At the DFT (r2SCAN) level, CrAlGe [F222] shows a largest site-resolved magnetic moment of 2.75 μ_B, a saturation magnetisation μ_0M_s of 0.14 T and a magnitude of the spin polarisation P at the Fermi energy of 34 %. Experimentally, CrAlGe (TiSi2 type, orthorhombic, Fddd) has a saturation moment per atom of 0.138 μB (5 K, Arrott plot).
At the DFT (r2SCAN) level, TlFe(BO3)2 [R-3] shows a largest site-resolved magnetic moment of 3.98 μ_B, a saturation magnetisation μ_0M_s of 0.00 T and an energy of the lowest non-ferromagnetic order relative to the ferromagnetic state of -23 meV per magnetic atom.
According to DFT (r2SCAN), Y3CuO [Cmcm] (remark: the magnetic order is undecided) has a largest site-resolved magnetic moment of 0.07 μ_B, a saturation magnetisation μ_0M_s of 0.06 T and a magnitude of the spin polarisation P at the Fermi energy of 30 %.
At the r2SCAN+U level, Ag2ZnMnO4 [P2/c] shows a largest site-resolved magnetic moment of 2.71 μ_B, a saturation magnetisation μ_0M_s of 0.00 T and an energy of the lowest non-ferromagnetic order relative to the ferromagnetic state of -3 meV per magnetic atom.
According to r2SCAN+U, Rb2Cu9CdV6O26 [Pm] (remark: the magnetic order is undecided) has a largest site-resolved magnetic moment of 0.73 μ_B, a saturation magnetisation μ_0M_s of 0.02 T and an energy of the lowest non-ferromagnetic order relative to the ferromagnetic state of -8 meV per magnetic atom.
According to DFT (r2SCAN), Fe7Co4Ga [P-1] has a largest site-resolved magnetic moment of 2.94 μ_B, a saturation magnetisation μ_0M_s of 2.20 T, a magnitude of the spin polarisation P at the Fermi energy of 32 % and an energy of the lowest non-ferromagnetic order relative to the ferromagnetic state of 120 meV per magnetic atom.
At the DFT (r2SCAN) level, MnCo5Ga4 [R-3m] (remark: the magnetic order is undecided) shows a largest site-resolved magnetic moment of 3.28 μ_B, a saturation magnetisation μ_0M_s of 0.00 T, a magnitude of the spin polarisation P at the Fermi energy of 0.00 % and an energy of the lowest non-ferromagnetic order relative to the ferromagnetic state of -1 meV per magnetic atom.
According to DFT (r2SCAN), MnFe7 [I4/mmm] has a largest site-resolved magnetic moment of 3.46 μ_B, a saturation magnetisation μ_0M_s of 2.67 T, a magnitude of the spin polarisation P at the Fermi energy of 61 % and an energy of the lowest non-ferromagnetic order relative to the ferromagnetic state of 19 meV per magnetic atom.
According to DFT (r2SCAN), Mn2CoPb [Imm2] has a largest site-resolved magnetic moment of 3.89 μ_B, a saturation magnetisation μ_0M_s of 0.00 T, a magnitude of the spin polarisation P at the Fermi energy of 0.00 % and an energy of the lowest non-ferromagnetic order relative to the ferromagnetic state of -11 meV per magnetic atom.
At the DFT (r2SCAN) level, FeCo3Ge [R-3m] shows a largest site-resolved magnetic moment of 3.06 μ_B, a saturation magnetisation μ_0M_s of 1.49 T, a magnitude of the spin polarisation P at the Fermi energy of 4 % and an energy of the lowest non-ferromagnetic order relative to the ferromagnetic state of 92 meV per magnetic atom.
According to DFT (r2SCAN), VMn2NiAs2 [Pmc2_1] has a largest site-resolved magnetic moment of 3.87 μ_B, a saturation magnetisation μ_0M_s of 0.00 T and a magnitude of the spin polarisation P at the Fermi energy of 0.00 %.
At the r2SCAN+U level, Cu2VO5 [P2_1/c] shows a largest site-resolved magnetic moment of 0.66 μ_B, a saturation magnetisation μ_0M_s of 0.00 T and an energy of the lowest non-ferromagnetic order relative to the ferromagnetic state of -9 meV per magnetic atom.